HSE06 at r²SCAN's lattice gives F on O's site next to N on O's site in rutile SnO2 in P42/mnm (charge 0, C2v symmetry) a mean N–Sn distance (defect N to 3 Sn neighbours) of 2.003 angstrom and a defect bond length d_F-Sn (shortest) of 2.116 angstrom.